Calculated properties

compound & symmetry & system & functional & result \\
\hline
Pb2SeS & R-3m & (10-14) surface & r²SCAN+rVV10 & surface formation energy 0.4 J m-2 \\
hexagonal Bi₂O₉Si₃ & P6₃/m & - & HSE06 hybrid DFT & calculated lowest direct bandgap 5.09 eV \\
(010) monoclinic Ba₂Fe₂LiN₃ surface & C2/c & - & r2SCAN meta-GGA & surface formation energy 0.8 J m-2 \\
(101̄) α-strontium metasilicate surface & - & - & r2SCAN meta-GGA & surface formation energy 0.7 J m-2 \\